DFT results

When the reaction CN* → C* + N* on Rh(111) precovered with 5.0 CH3C per nm² (1.01 nm² surface supercell) is calculated with harmonic transition-state theory on optB88-vdW//rev-vdW-DF2 (remark: the same calculation in rev-vdW-DF2 missed its lab check on clean surfaces' barriers; the barrier may be too low, as DFT didn't follow the whole path), the log10 of the forward rate constant in s⁻¹ at 200 °C is -10.2, the log10 of the forward rate constant in s⁻¹ at 300 °C is -6.4, the log10 of the forward rate constant in s⁻¹ at 400 °C is -3.7 and the log10 of the backward rate constant in site⁻¹ s⁻¹ at 300 °C and unit coverages is -3.3.

When the reaction SiCl3F* → SiCl2F* + Cl* on Si-terminated tetragonal WSi2(112) is calculated with harmonic transition-state theory on rev-vdW-DF2 (remark: this method missed its lab check on barriers; DFT didn't follow the whole path; the saddle is mainly another motion than the bond's breaking), the log10 of the forward rate constant in s⁻¹ at 200 °C is 8.7, the log10 of the forward rate constant in s⁻¹ at 300 °C is 9.3, the log10 of the forward rate constant in s⁻¹ at 400 °C is 9.7, the log10 of the backward rate constant in site⁻¹ s⁻¹ at 300 °C and unit coverages is -2.9 and the log10 of the fraction of gas-phase collisions with the surface that lead to reaction at 300 °C is -3.7.

We ran scalar-relativistic LDA on an isolated Cl⁰–Rh⁰ atom pair (classical trajectories on the repulsive branch of the lowest potential curve found, at the stated c.m. energy) (remark: not checked against measurements) and found that its diffusion cross-section Q⁽¹⁾ at E = 100 eV is 3.64 Å², its diffusion cross-section Q⁽¹⁾ at E = 300 eV is 2.33 Å², its diffusion cross-section Q⁽¹⁾ at E = 1000 eV is 1.24 Å² and its diffusion cross-section Q⁽¹⁾ at E = 3000 eV is 0.607 Å².

We ran rev-vdW-DF2//r2SCAN+rVV10 on the reaction Al* + F* + Ga(NMe2)3(g) → Al(NMe2)* + GaF(NMe2)2(g) at the added Al atom (originally bonded to 5 F) on α-AlF3(01-12) with a single AlF3 ad-unit (surface unit cell of 1.92 nm²) (remark: not checked against measurements) and found that its energy change on ligand uptake is -0.37 eV.

When oxygen interstitial (O_i) in a-In-Ga-Zn-O with In:Ga:Zn = 3:2:1 (at a site where it rests at charge 0 as a peroxide ion, with O bonded to Ga at 1.94 Å, Ga at 2.00 Å, and O bonded to Zn at 1.97 Å, Zn at 2.35 Å, Fermi level at the conduction band minimum, against ½O2) is calculated with HSE06 hybrid DFT (remark: a learned potential made the glass; not checked against measurements, and a related check on crystals missed; a single hole may be bound too weakly; one site in one model), the formation energy in charge state -1 is 0.50 eV.

We ran HSE06 on r2SCAN geometries on an O atom (bonded to 3 In and 1 Ga; 2.77 Å from the defect) at interstitial H (charge -1; as H on metal; nearest metals Ga at 1.5 Å, Ga at 3.0 Å, In at 3.0 Å, Ga at 3.1 Å and Ga at 3.2 Å) in amorphous indium gallium oxide with an atomic In:Ga ratio of 3:1 (remark: such values missed their lab check; a learned potential made the glass; usually not the lowest form at this charge) and found that its ¹⁷O C_Q is 3.56 MHz.

When wurtzite Al0.67Sc0.33N with Be on 2.08% of the cation sites and O on 2.08% of the anion sites (stress-free, one quasi-random Al31Sc16BeN47O cell) is calculated with HSE06 hybrid DFT, the static dielectric tensor component ε_11 = ε_22 at constant strain (3 ∥ c) is 9.19 and the clamped static relative permittivity along the c axis is 12.94.

We ran PBE0-D3(BJ)/SMD//B3LYP-D4 on the aqueous-phase attack of H2O on the oxide of SiGe (modeled by the GeF3-OSiH3 cluster) with rupture of the Ge–O bond (3 additional explicit water molecules, pure water, associative mechanism) (remark: this method missed its lab check) and found that its Δ‡G at 25 °C (greatest increase from the reactants or any preceding local minimum) is 46.3 kJ mol⁻¹ and its log10 of the reaction rate per bond in 1/s from the Eyring equation for pure water at 25 °C is 4.7.

When gaseous Ge(vinyl)3 (name: trivinylgermanium) is calculated with PBE0-D3(BJ)//ωB97X-D3(BJ) (remark: not checked against measurements), the vertical ionization energy is 6.85 eV, the AIE is 6.13 eV, the VEA is 0.96 eV, the adiabatic EA is 1.53 eV and the vertical electron detachment energy of the anion is 2.12 eV.

When cleavage of a bond to H in BH2N(C(CH3)(NCH3))(CH3)* forming BHN(C(CH3)(NCH3))(CH3)* and H* on ruthenium (10-15) is calculated with RPBE//rev-vdW-DF2 (remark: not checked against measurements; a bond is so stretched that an adsorbate may be little more than its pieces), the ΔE_rxn (species adsorbed separately) is -0.77 eV.

When WI3 on the (110) surface of tungsten is calculated with detailed balance with unit sticking on RPBE//rev-vdW-DF2 (remark: the same calculation in rev-vdW-DF2 missed its lab check on binding energies; a bond is so stretched that an adsorbate may be little more than its pieces; some starts fell apart, so it may be short-lived), the log10(k_d/s⁻¹) for desorption at 200 °C is -39.7, the log10(k_d/s⁻¹) for desorption at 300 °C is -29.6 and the log10(k_d/s⁻¹) for desorption at 400 °C is -22.5.

When asymmetric high-angle grain boundary in bcc Mo, Σ33 (-2 -13 5)/(-3 -3 2), 33.6°, with interstitial C impurity (site ranked 64 of 76 by stability with a machine-learned interatomic potential (1 = most stable), 0.72 solute atoms/nm²) is calculated with r2SCAN meta-GGA (remark: not checked against measurements), the segregation energy vs. lowest-energy bulk site in Mo (E_seg < 0: bound) is -0.20 eV.